[ωB97M-V/SMD//B3LYP-D4 with no outer waters] [Sc(NO3)(OH)(H2O)4]⁺ cation in water, distorted pentagonal bipyramidal, singlet, ligand bound by 2 O; ligand, in any protonation state: nitrate: energy of the highest occupied molecular orbital = -11.101 eV, lowest virtual orbital energy εL (possibly a diffuse state) = 0.404 eV, solvation free energy (continuum model) = -403.2 kJ mol⁻¹, molecular dipole moment referenced to the center of mass = 19.25 D
[rev-vdW-DF2] transfer of CH3NC(CH3)NCH2 from adsorbed Ni(CH3NC(CH3)NCH2) onto the Al-terminated NiAl(100) surface leaving Ni as an adatom (remark: the saddle has no imaginary mode on a rigid slab; an earlier saddle may be higher): r(Ni···C) of the scissile bond in the transition structure = 2.70 Å, net charge on the adsorbate at the saddle point (Bader partitioning) = -3.93 e, change in forward activation energy on including zero-point energy = -0.09 eV
[optB88-vdW//rev-vdW-DF2] SiH2Cl2* → SiH2Cl* + Cl* on NiSi(111) (Ni/Si-terminated) with 1.9 nm⁻² of preadsorbed N,N'-dimethylacetamidinate, 1.54 nm² cell, Me-amd: N,N'-dimethylacetamidinate (remark: not checked against measurements; an adsorbed state may be short-lived; the layer rearranges into a higher form than its reference, and a lower one may exist; the search may have missed a lower arrangement of the layer): surface reaction energy ΔE, each adsorbate in its own cell = -0.97 eV
[LAK ΔSCF on r2SCAN geometries] amorphous oxide with a metal composition of In:Ga:Zn = 5:1:6, Zn atom (neighbours O at 1.94, 2.00 and 2.01 Å; H at 1.66 Å; nearest metal Zn at 2.95 Å; 1.66 Å from the defect) at interstitial H (charge -1; as H on metal; nearest metals Zn at 1.7 Å, Zn at 1.8 Å, Zn at 2.9 Å, Zn at 2.9 Å and In at 3.1 Å) (remark: not checked against measurements; a learned potential made the glass; usually not the lowest form at this charge; without the cell's charged background, about 0.2 eV higher per unit of positive charge): Zn 2p XPS binding energy shift vs. the mean over Zn atoms in the defect-free film = -0.04 eV
[scalar-relativistic ωB97M-V] osmium–thallium neutral-atom pair in isolation, state: lowest found, energy reference: free atoms (remark: not checked against measurements): interaction potential at an internuclear distance of 0.45 Å = 8064.2 eV, interaction potential at an internuclear distance of 0.5 Å = 5591.4 eV, interaction potential at an internuclear distance of 0.6 Å = 2892.9 eV, interaction potential at an internuclear distance of 0.7 Å = 1614.1 eV, interaction potential at an internuclear distance of 0.8 Å = 940.4 eV, interaction potential at an internuclear distance of 0.9 Å = 566.6 eV
[LAK on r2SCAN geometries] amorphous oxide with a metal composition of In:Ga:Zn = 3:2:1, Ga atom (with a share of the trapped electrons; neighbours O at 1.85, 1.90 and 1.91 Å; nearest metal Ga at 2.38 Å; 1.56 Å from the defect) at an O vacancy holding one H (charge -1; as H on metal; the missing O was bonded to 2 In and 2 Ga; nearest metals Ga at 1.6 Å, Ga at 1.7 Å, In at 2.5 Å, In at 2.9 Å and In at 3.5 Å) (remark: such values missed their lab check; a learned potential made the glass; metals trap two of the electrons, and in HSE06 such forms are almost never as stable as charge +1; includes a lasting rearrangement of the glass): C_Q(⁷¹Ga) = 21.7 MHz, asymmetry ηQ of the quadrupole coupling tensor = 0.62
[rev-vdW-DF2] SiH2I2 adsorbed on Co/Si-terminated CoSi(100) precovered with 13.7 Si per nm², 1.17 nm² cell (remark: this method missed its lab check on clean surfaces; an adsorbate has partly split; an adsorbed state may be short-lived; it may split as it lands; it binds differently on the clean surface): change in adsorbate binding energy from the clean surface (positive = weakened, negative = strengthened) = 1.88 eV
[r2SCAN+rVV10] unsupported 6-cation-layer (001) slab cleaved from ferroelectric o-ZrO2 (Pca21), c-axis polar slab, 1×2 periodicity, 2 × (OH⁻ on the positive, H⁺ on the negative face), 1 La_Zr plus 1 H_i per 53 Å² cell, dopants in the top cation layer of the P+ surface (remark: not checked against measurements): mean change on doping in the bond vectors of cation layer 1, counted from the polarization's positive face = 0.32 Å, mean change on doping in the bond vectors of cation layer 2, counted from the polarization's positive face = 0.16 Å, mean change on doping in the bond vectors of cation layer 3, counted from the polarization's positive face = 0.05 Å, mean change on doping in the bond vectors of cation layer 4, counted from the polarization's positive face = 0.02 Å, mean change on doping in the bond vectors of cation layer 5, counted from the polarization's positive face = 0.01 Å, mean change on doping in the bond vectors of cation layer 6, counted from the polarization's positive face = 0.00 Å
[r2SCAN+rVV10] InAs(110) surface without adsorbates, neutral O atom on As's site, 1.57 nm² surface cell (remark: this method missed its lab check): E(top layer) − E(layer 6) = -0.67 eV, energy change on moving the atom from the sixth layer to the second layer = -0.21 eV, E(layer 3) − E(layer 6) = 0.08 eV, E_seg, 6th → 4th layer (negative if favorable) = -0.05 eV
[transition-state theory with Eckart tunneling on PBE0-D3(BJ)//ωB97X-D3(BJ)] protolysis reaction RhCl(PF3)2(g) + (CH3)2NNH2(g) → Rh(CH3N(CH3)NH)(PF3)2(g) + HCl(g) (remark: the same calculation in ωB97M-V missed its lab check on rates; overstated, as the saddle lies below the reactants; the pair may be trapped as a complex): log10 of the bimolecular rate constant in cm³/(molecule·s) at 100 °C (high-pressure limit) = -9.6, log10 of the bimolecular rate constant in cm³/(molecule·s) at 200 °C (high-pressure limit) = -10.2, log10 of the bimolecular rate constant in cm³/(molecule·s) at 300 °C (high-pressure limit) = -11.1, log10 of the bimolecular rate constant in cm³/(molecule·s) at 400 °C (high-pressure limit) = -11.8
[hybrid DFT (HSE06)] HfZrO4 [Pc], Sc on Hf's site next to a vacancy of O, polar orthorhombic phase, Hf and Zr in alternate (001) planes, charge +2, spin 1/2, on the O site with 2 Hf and 1 Zr at a mean 2.11 Å, about C1 symmetry, nucleus: O with 1 Hf at 2.09 Å and 2 Zr at 2.10 to 2.16 Å, 2.6 Å from the atom with the most spin: ¹⁷O HFC principal value Aii (lowest in magnitude) = -0.52 MHz, principal component of A(¹⁷O) with the second-largest magnitude = -0.75 MHz, ¹⁷O A-tensor eigenvalue of largest magnitude = -19.2 MHz, core-polarization contribution to the ¹⁷O isotropic hyperfine coupling constant = 4.92 MHz
[r2SCAN+rVV10] perovskite polymorph of NaTaO3, (110) epilayer with 0% biaxial strain, sp. gr. P-1 (remark: not checked against measurements): fractional contribution of oxygen to the valence band edge = 0.98, Ta contribution to the conduction band minimum = 0.95, O contribution to the conduction band minimum = 0.05